Computed values

Formula; Space group; System; Functional; Remark; Result
orthorhombic HfO₂; #29; substitutional nitrogen on the oxygen site, O site, CN = 3 (Hf), d_avg = 2.10 Å, M = 1 μB (q = +2), 0 μB (q = +1), metastable at q = +2; HSE06; such values missed their lab check; emission linewidth at 0 K for electron capture by the +2 charge state 0.56 eV
cubic RuAl; #221; N-O interstitial pair, CsCl structure type, 108 lattice sites, pair separation 3.69 Å, no common host nearest neighbours, N with 2 Al and 4 Ru nearest neighbours, O with 2 Al and 2 Ru; PBEsol on rescaled r2SCAN geometries; "not checked against measurements; the interaction reaches far, so further shells and periodic images may matter"; pair binding energy (positive when binding is favorable) -0.157 eV
reaction Ni(CH2CHCH2)(Cp)* → Ni(CH2CCH2)(Cp)* + H* on Si-terminated NiSi2(111) precovered with 5.2 I per nm²; -; supercell area of 1.15 nm²; r2SCAN+rVV10//rev-vdW-DF2; "the same calculation in rev-vdW-DF2 missed its lab check on clean surfaces' barriers; any barrier to entering the layer is left out"; transition-state energy relative to the gas-phase reactant -0.14 eV
gas-phase dissociation WCl5(NEt2)⁺ → WCl5⁺ + NEt2; -; -; ωB97M-V//ωB97X-D3(BJ); "not checked against measurements; the ion is at best metastable"; dissociation energy at 0 K 2.13 eV